trigonal YSi3O [#164] was studied in hybrid DFT (HSE06), where its calculated band gap equals 0.99 eV.

Within Boltzmann equation in PET-MAD, on a structure that the potential relaxed and DFT didn't, Sn2GeTeSe2 [Pnma] (temperature: 300) is found to have a mean lattice thermal conductivity at 300 K by the Boltzmann equation in a learned potential of 1.58 W/(m K), a lattice thermal conductivity in its best direction at 300 K by the Boltzmann equation in a learned potential of 3.27 W/(m K), a lattice thermal conductivity in its worst direction at 300 K by the Boltzmann equation in a learned potential of 0.39 W/(m K), a ratio of the best direction's lattice thermal conductivity to the worst's at 300 K by the Boltzmann equation in a learned potential of 8.47, a mean lattice thermal conductivity with one isotope of each element at 300 K by the Boltzmann equation in a learned potential of 1.61 W/(m K) and a mean width of the phonons, as a share of their frequency, at 300 K by the Boltzmann equation in a learned potential of 1.72 %.

rhombohedral Bi2MnTiO6 [#146] was studied in DFT (r2SCAN), where its formation energy equals -2.04 eV/atom.

Within Boltzmann transport with scattering in proportion to the density of states (r²SCAN's bands fitted to HSE06's, with spin-orbit coupling), rhombohedral BiCuTe2 [#160] (temperature: 300, bands: hse06, doping: 20) is found to have a Seebeck coefficient with 10²⁰ electrons per cm³ at 300 K, with scattering in proportion to the density of states of 24 μV/K and a Seebeck coefficient with 10²⁰ holes per cm³ at 300 K, with scattering in proportion to the density of states of 21 μV/K.